Q: What does DFT-r2SCAN give for Ti2CH (R-3m)?
A: The ρ is 4.55 g/cm³, the E_compound − E_competing phases is 39 meV/atom, the atomisation energy per atom is 5.60 eV atom⁻¹ and the electronic density of states at the Fermi level N(EF) is 0.56 per eV per atom.

Q: What does DFT-r2SCAN give for Y2Si3O3N4 (P21)?
A: The ρ is 4.28 g/cm³, the E_compound − E_competing phases is 1 meV/atom and the atomisation energy per atom is 6.52 eV atom⁻¹.

Task: estimate the DFT-r2SCAN result for Y5S2 (C2/c).
Answer: ρ 4.60 g/cm³, E_compound − E_competing phases 171 meV/atom, atomisation energy per atom 4.92 eV atom⁻¹ and electronic density of states at the Fermi level N(EF) 0.81 per eV per atom

Q: What does DFT-r2SCAN give for DyZrPd6 (Fm-3m)?
A: The ρ is 11.26 g/cm³, the E_compound − E_competing phases is 6 meV/atom and the electronic density of states at the Fermi level N(EF) is 0.14 per eV per atom.

Q: What does r2SCAN+rVV10 give for Ag8In7IrTe8Se8 (C2)?
A: The ρ is 6.21 g/cm³, the E_compound − E_competing phases is 90 meV/atom and the atomisation energy per atom is 3.22 eV atom⁻¹.

Task: estimate the DFT-r2SCAN result for Tl5BiTe4 (C2/m).
Answer: ρ 7.87 g/cm³, E_compound − E_competing phases 45 meV/atom and atomisation energy per atom 2.50 eV atom⁻¹

Q: What does DFT-r2SCAN give for Ba3Al2Sn2 (Immm)?
A: The ρ is 4.62 g/cm³, the E_compound − E_competing phases is -13 meV/atom, the atomisation energy per atom is 3.47 eV atom⁻¹ and the electronic density of states at the Fermi level N(EF) is 0.35 per eV per atom.

Task: estimate the r2SCAN+rVV10 result for ilmenite CdSnO3 (R-3).
Answer: ρ 7.19 g/cm³, E_compound − E_competing phases 7 meV/atom and atomisation energy per atom 4.34 eV atom⁻¹
In the lab, CdSnO3 (perovskite type, Pnma) shows a density of 7.615 g/cm³ (X-ray cell volume).

Q: What does DFT-r2SCAN give for Ta2V3Ge (P6_3/mmc)?
A: The ρ is 10.90 g/cm³, the E_compound − E_competing phases is 16 meV/atom, the atomisation energy per atom is 5.89 eV atom⁻¹ and the electronic density of states at the Fermi level N(EF) is 1.16 per eV per atom.

Q: What does DFT-r2SCAN give for GdAg2Au (Pmmn)?
A: The ρ is 11.65 g/cm³, the E_compound − E_competing phases is 37 meV/atom, the atomisation energy per atom is 3.71 eV atom⁻¹ and the electronic density of states at the Fermi level N(EF) is 0.40 per eV per atom.

Task: estimate the r2SCAN+rVV10 result for TaNi2Se2S (P2_1/m).
Answer: ρ 7.28 g/cm³, E_compound − E_competing phases 42 meV/atom, atomisation energy per atom 5.10 eV atom⁻¹ and electronic density of states at the Fermi level N(EF) 0.61 per eV per atom

Q: What does DFT-r2SCAN give for Ba2NbVO6 (I4/mmm)?
A: The ρ is 6.46 g/cm³, the E_compound − E_competing phases is 4 meV/atom, the atomisation energy per atom is 6.34 eV atom⁻¹ and the electronic density of states at the Fermi level N(EF) is 0.20 per eV per atom.

Q: What does r2SCAN+rVV10 give for Ca4CuGa3 (Pmm2)?
A: The ρ is 3.56 g/cm³, the E_compound − E_competing phases is 29 meV/atom, the atomisation energy per atom is 3.17 eV atom⁻¹ and the electronic density of states at the Fermi level N(EF) is 0.56 per eV per atom.

Task: estimate the DFT-r2SCAN result for ZnIn2O4 (P4_122).
Answer: ρ 6.75 g/cm³, E_compound − E_competing phases 60 meV/atom and atomisation energy per atom 4.25 eV atom⁻¹

Task: estimate the DFT-r2SCAN result for Fe5Al4Si (P4/mmm).
Answer: ρ 5.71 g/cm³, E_compound − E_competing phases 28 meV/atom, atomisation energy per atom 4.47 eV atom⁻¹ and electronic density of states at the Fermi level N(EF) 0.39 per eV per atom

Task: estimate the DFT (LDA) result for Ti4ZnGe7 (I-4m2).
Answer: ρ 7.02 g/cm³, E_compound − E_competing phases 1 meV/atom and electronic density of states at the Fermi level N(EF) 0.37 per eV per atom